DFT results

At the HISS level, orthorhombic Ge1 Ni1 Zr1 [Pnma, No. 62] shows a theoretical VBM–CBM gap of 0.00 eV.
According to SCAN, hexagonal ordered Mg0.5Zn0.5O [P63mc, No. 186] has a theoretical maximum gap around the Fermi energy of 2.171 eV and a theoretical electronic gap between occupied and empty levels of 2.171 eV. When Mg0.5Zn0.5O (alloy) is measured, the band gap is 4.5 eV (film, metastable solid solution).
At the PET-MAD-S 1.6 (machine-learned potential) level, monoclinic ordered PbS0.25Se0.75 [C2/m, No. 12] shows a bulk elastic modulus of 50 GPa.
According to PBEsol, hexagonal K1 P1 Pb1(11-20) surface [P63mc, No. 186] (6.2-Å-thick slab) has a surface formation energy of 0.42 J m-2.
According to r2SCAN+rVV10, a hafnium-on-scandium substitution (next to 12 Co, 1 Sc and 3 Zr) in rhombohedral Co8 Sc3 Zr1 [R3m, No. 160] (substitution level 1/9) (remark: doubtful: it includes the strain energy of another functional's geometry) has a substitutional energy of -0.11 eV.
According to PBEsol, hexagonal Ir1 Mg3 Pt2 Y3 [P-62m, No. 189] has a C33 of 123.6 GPa, a C44 of 40.37 GPa, an isotropic Poisson ratio (VRH) of 0.348, an isotropic aggregate VP of 4.060 km/s, a polycrystalline transverse sound velocity of 1.959 km/s and a θD^el of 239.3 K.
According to r2SCAN, tetragonal Au3 Ga1 Mg4 [P4/mmm, No. 123] has a unit-cell edge length a of 3.304 Å and a lattice parameter c of 13.00 Å.
According to HSE06, monoclinic Na1 P1 Se3(010) surface [C2/m, No. 12] (15.3-Å-thick slab) has a mean nearest-neighbour (NN) spacing of 2.329 Å, a z_max − z_min of the slab's atomic positions of 15.53 Å and a shortest interatomic distance of 2.109 Å.
At the r2SCAN level, hexagonal As1 Au2 Ba2 Sn1 [P-6m2, No. 187] shows a near-Fermi-level density of states (DOS, window half-width ≈ 0.2 eV) of 0.498 states/eV per atom.
According to PBEsol, the (110) surface of RhCu8 [I4/mmm] (10.7 Å film) has a surface formation energy of 1.86 J m-2.
According to OFR2, hexagonal Co2 Sn3(0001) surface [P63/mmc, No. 194] (12.6-Å-thick slab) has an electron work function of 4.19 eV.
At the PBEsol level, a zinc-on-palladium substitution in rhombohedral Cu1 Ni2 Pd1 Sc4 [R-3m, No. 166] (substitution level 1/4) shows a near-Fermi-level density of states (DOS, window half-width ≈ 0.4 eV) of 0.716 states/eV per atom.
At the ωB97X level, a neutral selenium-on-tellurium antisite (site 1 of 2) in monoclinic Se4 Te3 [C2/m, No. 12] (supercell of 35 atoms) (remark: doubtful) shows a theoretical maximum gap around the Fermi energy of 4.504 eV and a theoretical electronic gap between occupied and empty levels of 4.504 eV.
At the HSE06 level, tetragonal Br6 Se1 Tl2(101) surface [I4/m, No. 87] (11.8-Å-thick slab) shows a mean nearest-neighbour (NN) spacing of 2.744 Å, a z_max − z_min of the slab's atomic positions of 9.210 Å and a shortest interatomic distance of 2.498 Å.
At the WC level, a (100) surface slab of Al2 Ir2 La1 (thickness: approx. 8 Å, indexing: ordered cell, substitution: In for outermost Al) shows a near-Fermi-level density of states (DOS, window half-width ≈ 0.2 eV) of 0.477 states/eV per atom.
At the SevenNet-0 (machine-learned potential) level, a neutral cadmium interstitial in monoclinic ordered Mg0.5Cd0.25Zn0.25Se [Cm, No. 8] (32-atom host supercell, chemical potentials taken from the elemental phases) shows an E_f of 1.65 eV.
According to r2SCAN, tetragonal Al2 Ta3 [P4/mbm, No. 127] has a unit-cell edge length a of 6.941 Å, a lattice parameter c of 3.478 Å, a mass density of 11.83 g/cm3, a mean nearest-neighbour (NN) spacing of 2.583 Å and a shortest interatomic distance of 2.465 Å.
According to HISS, a neutral N interstitial in Ti2Ni [I4/mcm] (24-atom cell) has a near-Fermi-level density of states (DOS, window half-width ≈ 0.4 eV) of 0.761 states/eV per atom.
At the HSE06 level, tetragonal Pt7 V1(100) surface [I4/mmm, No. 139] (3.9-Å-thick slab) shows a theoretical VBM–CBM gap of 0.00 eV.
At the r2SCAN level, an aluminum-on-germanium substitution (site 2 of 3) in monoclinic Ge2 Sc1 [C2/c, No. 15] (substitution level 1/32) shows a substitutional energy of 0.15 eV.
According to HSEsol, a (100) film of Nb2In5 (about 10 Å thick, with Ga for the outermost In) has a near-Fermi-level density of states (DOS, window half-width ≈ 0.2 eV) of 0.524 states/eV per atom.
At the optB88-vdW level, the (10-10) surface of Nb6FeAs2 [P-62m] (18.3 Å film) shows an electron work function of 3.85 eV.
At the PBEsol level, monoclinic Ag2 Ga1 S3 [Cc, No. 9] shows a near-Fermi-level density of states (DOS, window half-width ≈ 0.4 eV) of 0.489 states/eV per atom.
According to r2SCAN, monoclinic Mg5 Se6 Sr1 [C2/m, No. 12] has a formation energy per atom of -1.57 eV per atom.
According to r2SCAN, the neutral silver vacancy (site 2 of 2) in tetragonal Ag2 Cu1 In1 S4 [I-4, No. 82] (supercell of 32 atoms) has a near-Fermi-level density of states (DOS, window half-width ≈ 0.4 eV) of 0.692 states/eV per atom.
At the rev-vdW-DF2 level, HfZrGe2 [Pmc21] shows a near-Fermi-level density of states (DOS, window half-width ≈ 0.2 eV) of 0.214 states/eV per atom.
According to MGGAC, a vanadium-on-zirconium substitution in orthorhombic N2 O1 Zr2 [Immm, No. 71] (+3% biaxial strain in the (100) plane (indexed on the ordered cell), 10% V doping) has a total magnetic moment per cell of 1.012 μ_B and a largest atomic spin magnetic moment of 0.987 μ_B.
At the r2SCAN+SOC level, a titanium-on-tungsten substitution in tetragonal Mo4 Nb3 W1 [P4/mmm, No. 123] (substitution level 1/4) (remark: doubtful: it includes the strain energy of another functional's geometry) shows a substitutional energy of -0.19 eV.
At the HSE06 level, hexagonal Al1 Pt5(10-10) surface [P-62m, No. 189] (8.3-Å-thick slab) shows a near-Fermi-level density of states (DOS, window half-width ≈ 0.2 eV) of 0.547 states/eV per atom.
At the r2SCAN level, the neutral nickel vacancy in hexagonal Ni1 P1 V1 [P-62m, No. 189] (supercell of 27 atoms) shows an avg. 1NN radial relaxation around the defect (+ outward, − inward) of -0.037 Å and a greatest distance moved by any host atom of 0.094 Å.
According to HSE06, a neutral phosphorus-on-nitrogen antisite in tetragonal Al8 N1 P7 [P-4m2, No. 115] (64-atom host supercell, chemical potentials taken from the elemental phases) (remark: doubtful: it includes the strain energy of another functional's geometry) has an E_f of 0.28 eV.
According to r2SCAN, a tin-on-titanium substitution in Ti2AlC MAX phase [P63/mmc, No. 194] (substitution level 1/16) has a unit-cell edge length a of 3.068 Å, a lattice parameter c of 13.75 Å, a mean distance between the dopant and its 3 nearest neighbours of 2.357 Å and a change in cell volume per atom of 0.924 %.